First-principles data

r²SCAN shifted to the HSE06 gap run on K₂NaLuF₆ [Fm3̄m] finished: threshold energy for direct absorption of 10 per micrometer = 10.76 eV, α at 589 nm (direct transitions only) = 0.00 per μm, photovoltaic efficiency limit of a 0.5 μm film from direct optical transitions = 0.0 %
r²SCAN shifted to the HSE06 gap run on cubic lanthanum gallate finished: threshold energy for direct absorption of 10 per micrometer = 5.48 eV, α at 589 nm (direct transitions only) = 0.00 per μm, photovoltaic efficiency limit of a 0.5 μm film from direct optical transitions = 0.0 %